According to DFT (LDA), Pd replacing Ir (Pd_{Ir}) in Al1 Cu1 Ir1 Mg1 (F4̄3m) (1 in 8) (remark: doubtful) has an electronic DOS in a window of about ±0.4 eV centered on the Fermi energy of 0.370 states/eV per atom. According to sX-LDA, Hf replacing Y (Hf_{Y}) in La2 Mg5 Y1 (C2/m) (1 in 4) has an electronic DOS in a window of about ±0.4 eV centered on the Fermi energy of 0.764 states/eV per atom. At the DFT-r2SCAN level, Zn replacing Ag (Zn_{Ag}) in Ag1 Ca1 Cu1 Y1 (F4̄3m) (1 in 8) shows an electronic DOS in a window of about ±0.4 eV centered on the Fermi energy of 0.670 states/eV per atom. According to DFT-PBEsol, Ag1 As8 La4 Ni6 Pd1 (I4̄2m) (remark: doubtful: the average over energy may be far from the value at the Fermi level itself, and can even change the other way) has an electronic DOS in a window of about ±0.4 eV centered on the Fermi energy of 0.451 states/eV per atom. According to SCAN+rVV10, C5 Hf2 Ta2 V1 (Cm) has an electronic DOS in a window of about ±0.4 eV centered on the Fermi energy of 0.306 states/eV per atom. According to r2SCAN-L, N1 Ti4 (Cmmm) has an electronic DOS in a window of about ±0.4 eV centered on the Fermi energy of 0.843 states/eV per atom. According to DFT-PBEsol, a neutral Au antisite on the In site (Au_{In}) in Au1 Ca3 Ge2 In3 (P31m) (27-atom cell) has an electronic DOS in a window of about ±0.4 eV centered on the Fermi energy of 0.270 states/eV per atom. At the DFT-PBEsol level, Bi replacing Si (Bi_{Si}) in delta-FeAl₃Si₂ (Pbcn) (1 in 8) shows an electronic DOS in a window of about ±0.4 eV centered on the Fermi energy of 0.254 states/eV per atom. According to DFT (LDA), Ag3ZnIn8 (Pm-3m) has an electronic DOS in a window of about ±0.4 eV centered on the Fermi energy of 0.404 states/eV per atom. According to WC, Ag3AsO4 (P-43n) (remark: doubtful: the average over energy may be far from the value at the Fermi level itself, and can even change the other way) has an electronic DOS in a window of about ±0.4 eV centered on the Fermi energy of 0.315 states/eV per atom. At the DFT (LDA) level, Ag replacing Mo (Ag_{Mo}) in Mo1 Ti1 V2 (F4̄3m) (25% Ag) shows an electronic DOS in a window of about ±0.4 eV centered on the Fermi energy of 1.370 states/eV per atom. According to DFT-PBEsol, a neutral Zn vacancy defect (Vac_{Zn}) in Al1 Ca4 Zn1 (P4/mmm) (24-atom cell) has an electronic DOS in a window of about ±0.4 eV centered on the Fermi energy of 0.823 states/eV per atom. According to DFT-r2SCAN, Sn replacing Sb (Sn_{Sb}) in rock-salt NpSb (1 in 16) (remark: doubtful: the run may have ended in a false, metastable or unconverged electronic or spin state) has an electronic DOS in a window of about ±0.4 eV centered on the Fermi energy of 1.530 states/eV per atom, a degree of spin polarisation around E_F of 89.81 %, a net μ_spin per cell of 62.01 μB and a largest single-site spin moment (m_max) of 3.784 μB. At the DFT-r2SCAN level, Ni replacing Pd (Ni_{Pd}) in Al3 La1 Pd2 (P6/mmm) (1 in 12) shows an electronic DOS in a window of about ±0.4 eV centered on the Fermi energy of 0.469 states/eV per atom. According to DFT-PBEsol, a nanosheet of Al1 Ni5 Se2 has an electronic DOS in a window of about ±0.4 eV centered on the Fermi energy of 0.506 states/eV per atom. According to DFT-PBEsol, a neutral Co antisite on the Fe site (Co_{Fe}) (site 1 of 2) in B3 Co1 Fe1 Ni1 (Pm) (48-atom cell) has an electronic DOS in a window of about ±0.4 eV centered on the Fermi energy of 0.493 states/eV per atom, a degree of spin polarisation around E_F of -3.25 %, a net μ_spin per cell of 0.814 μB and a largest single-site spin moment (m_max) of 0.779 μB. At the HSEsol level, Ti4IrAu (P4/mmm) shows an electronic DOS in a window of about ±0.4 eV centered on the Fermi energy of 0.337 states/eV per atom. According to DFT-r2SCAN, a neutral Mg antisite on the Si site (Mg_{Si}) in Mg2 Si1 (P4/nmm) (24-atom cell) (remark: doubtful) has an electronic DOS in a window of about ±0.4 eV centered on the Fermi energy of 0.296 states/eV per atom. According to r2SCAN+SOC, Au2 Ta3 (I4/mmm) has an electronic DOS in a window of about ±0.4 eV centered on the Fermi energy of 0.570 states/eV per atom. At the DFT-r2SCAN level, Sn replacing Sb (Sn_{Sb}) (site 3 of 3) in B1 Ga1 P1 Sb1 (Cm) (1 in 6) shows an electronic DOS in a window of about ±0.4 eV centered on the Fermi energy of 0.095 states/eV per atom. According to PBEsol+SOC, B1 Co6 Ge2 (P6̄2m) has an electronic DOS in a window of about ±0.4 eV centered on the Fermi energy of 1.170 states/eV per atom, a largest single-site spin moment (m_max) of 0.992 μB and a maximum on-site orbital magnetic moment (absolute value) of 0.044 μB. According to DFT-r2SCAN, Ga replacing Au (Ga_{Au}) (site 2 of 3) in Au5 Cu6 Zn1 (Immm) (1 in 15) has an electronic DOS in a window of about ±0.4 eV centered on the Fermi energy of 0.282 states/eV per atom. According to WC, rock-salt HfC (Fm-3m) has an electronic DOS in a window of about ±0.4 eV centered on the Fermi energy of 0.153 states/eV per atom. At the TM level, Pd3NiSe6 (R3) shows an electronic DOS in a window of about ±0.4 eV centered on the Fermi energy of 0.538 states/eV per atom.